Simulation summary

| compound | symmetry | functional | result |
|---|---|---|---|
| HfPdAs2 | P4/nmm | r2SCAN meta-GGA | DOS at EF with SOC 0.58 per eV per atom |
| Sr2Au5Ge3 | Ibam | r2SCAN meta-GGA | DOS at EF with SOC 0.35 per eV per atom |
| Rh4PtGa5 | P4/mmm | r2SCAN meta-GGA | DOS at EF with SOC 0.34 per eV per atom |
| RhCuSb6 | C2/m | r2SCAN+rVV10 | DOS at EF with SOC 0.40 per eV per atom |
| Ca3AgIn3Sn2 | P-62m | r2SCAN meta-GGA | DOS at EF with SOC 0.21 per eV per atom |
| Y2ZrIr3 | P63/mmc | r2SCAN meta-GGA | DOS at EF with SOC 0.49 per eV per atom; cohesive energy including spin-orbit coupling 6.40 eV/atom |
| HfNbNiP | P21/m | r2SCAN meta-GGA | DOS at EF with SOC 0.67 per eV per atom; cohesive energy including spin-orbit coupling 6.00 eV/atom |
| Fr2RaZn3F12 | R-3m | r2SCAN meta-GGA | DOS at EF with SOC 0.24 per eV per atom |
| U2In3Sn3 | Pmmm | r2SCAN meta-GGA | DOS at EF with SOC 0.57 per eV per atom |
| NiRh5Pt6 | Immm | r2SCAN meta-GGA | DOS at EF with SOC 1.36 per eV per atom; cohesive energy including spin-orbit coupling 5.18 eV/atom |
| CuSnTe2 | P2/m | r2SCAN+rVV10 | DOS at EF with SOC 0.27 per eV per atom |
| ZrRuIrZn | Pmmm | r2SCAN meta-GGA | DOS at EF with SOC 0.59 per eV per atom; cohesive energy including spin-orbit coupling 5.43 eV/atom |